Computed values

180° domain wall of (100) orientation in HfO<sub>2</sub> in its polar orthorhombic Pca2_1 structure, with the tetragonal pattern reversed and the polar layers in register, at -1% biaxial strain across the polar axis by DFT-r2SCAN (remark: not checked against measurements) -> DW energy 246.8 mJ/m², energy barrier for rigid translation of the entire wall by one step, O crossing the cation plane 34.2 mJ/m², polarization step across the DW, with oxygen crossing the cation plane 136.8 μC/cm²
180° domain wall of (010) orientation in Hf<sub>0.5</sub>Zr<sub>0.5</sub>O<sub>2</sub> in its polar orthorhombic Pca2_1 structure, with the tetragonal pattern reversed and the polar layers shifted by half a cell, cations ordered in planes that alternate along c by LDA on r2SCAN+rVV10 geometries (remark: not checked against measurements) -> DW energy 360.1 mJ/m², E<sub>m</sub> of the whole wall for one step, with O retained in its cation tetrahedron 394.1 mJ/m²
(10-10)-plane 180° domain wall of wz-Al<sub>0.833</sub>Y<sub>0.167</sub>N, the zigzag inversion boundary IDB*, one random arrangement of 216 sites by LDA on r2SCAN+rVV10 geometries (remark: not checked against measurements) -> DW energy 187 mJ/m², mean E<sub>b</sub> for domain wall motion by one step, wall kept flat 467 mJ/m²
(10-10)-plane 180° domain wall of wz-GaN, the zigzag inversion boundary IDB*, at -1% biaxial strain across the polar axis by LDA on r2SCAN+rVV10 geometries (remark: not checked against measurements) -> DW energy 370.4 mJ/m², energy barrier for domain-wall motion by one step, per unit area 617.0 mJ/m²